compound & case & functional & remark & mean sulfur-lanthanum bond length to the surface [Å] & mean charge of a molecule's largest adsorbed fragment from Bader analysis [e] & difference in cell dipole moment, inhibited minus uninhibited surface (positive if its positive end points outward) [e Å] \\
\hline
hydroxylated hexagonal La2O3(0001), with 10.0 OH per nm² & inhibitor layer of butanethiol (bound by BuSH + OH* → C4H9S* + H2O), 1.20 nm² cell, 0.8 molecules per nm² & r²SCAN+rVV10 & the slab has a lower form & 3.17 & -0.74 & -0.12 \\